First-principles data

An ordered monolayer of the alkyne C6H10 (R-C≡CH → RCC* + ½ H2, R = butyl) on (110) face of bare molybdenum (molecular coverage 4.09 nm⁻², 2 per periodic cell) was studied in r2SCAN+rVV10 on rev-vdW-DF2 geometries (remark: not checked against measurements), where its reaction energy per molecule (from the uncoated surface and the gas, negative if favourable) equals -3.88 eV and its work function of the uncoated surface equals 4.77 eV.
a free-standing (211) slab of antipolar orthorhombic (Pbca) HfO$_2$ with 5 cation layers (10.0 × 5.2 × 5.0 Å cell setting, +3% equibiaxial strain, adsorbate-free) was studied in r2SCAN+rVV10 (remark: not checked against measurements), where its in-plane stress along the cell's 7.47 Å edge (of the equally strained bulk crystal, positive if tensile) equals 11.17 GPa, its in-plane stress perpendicular to the cell's 7.47 Å edge (of the equally strained bulk crystal, positive if tensile) equals 11.70 GPa, its in-plane shear stress magnitude along the cell's 7.47 Å edge (of the equally strained bulk crystal) equals 0.95 GPa, its surface stress along the cell's 7.47 Å edge (positive if tensile) equals 0.50 N/m, its surface stress perpendicular to the cell's 7.47 Å edge (positive if tensile) equals -0.56 N/m and its magnitude of the shear surface stress along the cell's 7.47 Å edge equals 1.47 N/m.
Within B2GP-PLYP-D3(BJ)//ωB97X-D3(BJ), the Rh⁺ + I⁻ ion-pair channel in gas-phase electron–RhI collisions (remark: not checked against measurements; an atom's spin-orbit lowering may be too small) is found to have a thermochemical threshold energy at 0 K of 7.13 eV.
Within ωB97M-V without VV10//ωB97X-D3(BJ), gaseous HCS (name: thioformyl radical) is found to have a dipole moment of 0.98 D.
Within RPBE-D3//r2SCAN+rVV10, SiCl4 adsorbed on hydroxylated anatase TiO2(001), with 4.7 terminal OH per nm² (coverage 0.78 per nm², intact) (remark: not checked against measurements; the real surface's reconstruction is left out) is found to have an adsorption energy (negative if bound) of -0.19 eV.
Within B2GP-PLYP-D3(BJ)//ωB97X-D3(BJ), the gas-phase dissociation BMe2(NH3) → BMe2 + NH3 (remark: not checked against measurements) is found to have a bond dissociation energy at 0 K of 0.76 eV.
gaseous C6HF5 (name: pentafluorobenzene) was studied in B2GP-PLYP-D3(BJ)//ωB97X-D3(BJ) (remark: not checked against measurements), where its anion vertical detachment energy equals 1.34 eV.
Within PBEsol ΔSCF on r2SCAN+rVV10 geometries, a surface Al atom (bonded to 3 O, and to Cl of the adsorbate; 0.2 Å below the adsorbate-free surface's top heavy atom) beside reacted SiCl4 (split into Cl2Si (on O) and 2 × Cl (on Al)) on clean amorphous Al$_2$O$_3$ (θ = 0.90 nm⁻²) (remark: its lab check passed, but had no case like this; one small patch, and a learned potential made the glass; other products may be lower) is found to have a core-level Al 2p3/2 binding-energy shift (relative to the substrate's own line) of 0.62 eV.
Within r2SCAN+rVV10, t-phase (P42/nmc) ZrO$_2$ with an uncompensated O-vacancy concentration of 3.12% of O sites (coherent with the polar phase's (001) plane at -2% biaxial strain, in its own energetically preferred orientation, Zr$_{32}$O$_{62}$ simulation cell) (remark: not checked against measurements) is found to have a shortest edge of the pseudocubic cell of 4.962 Å, a middle edge of the pseudocubic cell of 5.114 Å and a longest edge of the pseudocubic cell of 5.163 Å.
The etch step (*O)2SiF2 + H2O(g) → (*O)SiF2(OH) + *OH (H2O breaking the Si-O back bond; once the site has reacted with 1 HF) on amorphous SiO2 with 4.1 OH per nm² (at a site where one Si atom starts bonded to F at 1.57, F at 1.58, O at 1.59, O at 1.61 Å, 1.45 nm² cell) was studied in transition-state theory on r2SCAN+rVV10 (remark: this method missed its lab check on barriers; one patch of a glass that a learned potential made; one site of one small amorphous model; the surface is metastable, as it has a lower form), where its log10 of the rate of crossing the barrier in s⁻¹ (from the gas at 1 Torr, per free site, 250 °C) equals -2.8, its log10 of the rate of crossing the barrier in s⁻¹ (from the gas at 1 Torr, per free site, 600 °C) equals -0.9, its log10 of the rate constant of crossing the barrier in s⁻¹ (from the adsorbed state, 25 °C) equals -6.7, its log10 of the rate constant of crossing the barrier in s⁻¹ (from the adsorbed state, 250 °C) equals 1.3 and its log10 of the rate constant of crossing the barrier in s⁻¹ (from the adsorbed state, 600 °C) equals 5.6.
Within RPBE, TiSi2 in Fddd (C54 structure, axes b < a < c, in compression along [001], other stresses relaxed) (remark: not checked against measurements; in r2SCAN an instability sets in before the peak) is found to have an ideal compressive strength (first peak of the true stress) of 76.5 GPa and an engineering compressive strain at the peak stress of 17 %.
Within HSE06 (relaxed in HSE06), one added water molecule (whole or as two hydroxyls) in amorphous In-Zn oxide (In:Zn = 5:1) (at a site beside a void where it rests at charge 0 as two hydroxyls, with O bonded to In at 2.14 Å, In at 2.16 Å, and O bonded to In at 2.29 Å, In at 2.29 Å, In at 2.34 Å) (remark: a learned potential made the glass; not checked against measurements, and a related check on crystals missed; one site in one model; includes a lasting rearrangement of the glass) is found to have an energy as two hydroxyls less that as the whole molecule of -1.23 eV.
Within LAK on r2SCAN geometries, an O atom (bonded to 3 Ga; 2.47 Å from the defect) at an O vacancy (charge 0; the missing O was bonded to 3 Ga; nearest metals Ga at 1.6 Å, Ga at 1.6 Å, Ga at 3.0 Å, Ga at 3.1 Å and Ga at 3.8 Å) in Ga$_2$O$_3$ in the amorphous state (remark: such values missed their lab check; a learned potential made the glass; the sign means little, as η is near 1) is found to have a quadrupole coupling C_Q of ¹⁷O of -4.90 MHz.
dissociation of adsorbed SiCl$_2$I into SiClI* and Cl* on Si-terminated NbSi$_2$(10$\bar{1}$2) was studied in harmonic transition-state theory on r2SCAN+rVV10//rev-vdW-DF2 (remark: the same calculation in rev-vdW-DF2 missed its lab check on barriers), where its log10 of the forward rate constant in s⁻¹ (200 °C) equals 9.0, its log10 of the forward rate constant in s⁻¹ (300 °C) equals 9.7, its log10 of the forward rate constant in s⁻¹ (400 °C) equals 10.1 and its log10 of the backward rate constant in s⁻¹ (300 °C, per site at unit coverages) equals 6.2.
Within DD-RSH-CAM, substitutional Pb on the Mg site (Pb$_{Mg}$) in periclase (MgO) (remark: a charge may not be stable) is found to have a zero phonon line (hole capture at charge +1) of 4.45 eV, a relaxation energy (hole capture at charge +1) of 1.53 eV, a mean phonon energy (hole capture at charge +1) of 78 meV, a lower bound on the Huang Rhys factor (hole capture at charge +1) of 19.6, a classical barrier to nonradiative capture (hole capture at charge +1) of 1.40 eV and an emission peak if radiative (hole capture at charge +1) of 2.93 eV.
a free-standing (001) film of 6 cation layers cut from polar orthorhombic (Pca21) HfO2 (polar axis c, 1×2 cell, with 2 × (OH⁻ added on the positive face and H⁺ added on the negative face), doped with 1 Al for Hf and 1 F for O per 52 Å² cell, dopants in the outermost cation layer at the polarization's positive face) was studied in r2SCAN+rVV10 (remark: not checked against measurements), where its shortest distance from Al to F equals 1.86 Å and its mean change in the bond vectors far from the dopants equals 0.00 Å.
Within r2SCAN+rVV10, an isolated slab with 5 metal-atom layers built from bulk non-polar Pbcn Hf$_{0.5}$Zr$_{0.5}$O$_2$ in the (111) orientation (pristine surface, alternating planes of hafnium and zirconium, indexed using lattice parameters 4.9, 5.7 and 5.2 Å) (remark: not checked against measurements; it may have no barrier to the lower form; only metastable) is found to have a mean cation Bader charge in cation layer 1 (counted from the face with the higher vacuum level) of 2.62 e, a mean cation Bader charge in cation layer 2 (counted from the face with the higher vacuum level) of 2.68 e, a mean cation Bader charge in cation layer 3 (counted from the face with the higher vacuum level) of 2.68 e, a mean cation Bader charge in cation layer 4 (counted from the face with the higher vacuum level) of 2.68 e and a mean cation Bader charge in cation layer 5 (counted from the face with the higher vacuum level) of 2.62 e.
Within r2SCAN+rVV10, EtOH adsorbed on bare θ-TaN(0001), ending in Ta (undissociated, 1.12 molecules/nm²) (remark: the surface is metastable, as it has a lower form; at best metastable, as a reacted form is lower in r2SCAN+rVV10) is found to have a net Bader charge on the adsorbate of -0.03 e and a work function change on adsorption of -1.30 eV.
the gas-phase reaction SiCl3(OAc) → SiCl3 + OAc was studied in r2SCAN-D4//PBE0-D3(BJ) (remark: not checked against measurements), where its bond dissociation enthalpy at 298 K equals 434.7 kJ/mol.
Within ωB97M-V//ωB97X-D3(BJ), the gas-phase dissociative electron attachment e⁻ + GaH2(NMe2) → GaH(NMe2)⁻ + H (remark: not checked against measurements) is found to have a thermochemical threshold energy at 0 K of 2.13 eV.
Within r2SCAN meta-GGA, oxygen interstitial defect in a-In-Ga-O, In/Ga = 2/1 (at a site where it rests at charge 0 as a peroxide ion, with O bonded to Ga at 2.03 Å, In at 2.17 Å, In at 2.58 Å, and O bonded to Ga at 2.13 Å, In at 2.23 Å, Fermi level at the conduction band minimum, against ½O2) (remark: a learned potential made the glass; not checked against measurements, and a related check on crystals missed; a single hole may be bound too weakly; one site in one model) is found to have a formation energy (charge -1) of 0.73 eV.
Within HSE06 ΔSCF on r2SCAN geometries, an O atom (of a hydroxyl; neighbours In at 2.13 Å (which has 5 O), In at 2.14 Å (6 O); H at 0.965 Å; 0.96 Å from the defect) at interstitial H (charge +1; as a hydroxyl; nearest metals In at 2.6 Å, In at 2.7 Å, Zn at 3.0 Å, Zn at 3.6 Å and Zn at 3.8 Å) in low-density amorphous InGaZnO$_4$ (4.75 g/cm³) (remark: a learned potential made the glass; without the cell's charged background, about 0.2 eV higher per unit of positive charge) is found to have a core-level O 1s binding-energy shift (relative to its element's mean in the defect-free film) of 2.07 eV.
Within PBE0-D3(BJ)//ωB97X-D3(BJ), the electron-impact fragmentation of HfH$_4$ gas into the cation HfH$_3$⁺ and the atomic anion H⁻ (remark: not checked against measurements) is found to have a thermochemical threshold energy at 0 K of 10.00 eV.
aqueous-phase Si–N bond breaking by HCl in silicon nitride modeled by the SiF$_3$-NHSiH$_3$ cluster (extra explicit H2O: 3, etchant: 1 mol/L, preassociated, mechanism: associative) was studied in DLPNO-CCSD(T)/CBS//B3LYP-D4 plus ωB97M-V/SMD solvation (remark: this method missed its lab check; the change with temperature is unreliable; ωB97M-V's Si-N barriers are far below those from measured etch rates), where its log10 of the Eyring rate per bond in s⁻¹ (80 °C, 1 mol/L of preassociated etchant) equals 4.1.